[r²SCAN] Sr16Bi7PdPtSc7O48 [P-1]: formation energy from the elements = -2.54 eV atom⁻¹
[r²SCAN] AgTaO3 [C2/m]: formation energy from the elements = -2.23 eV atom⁻¹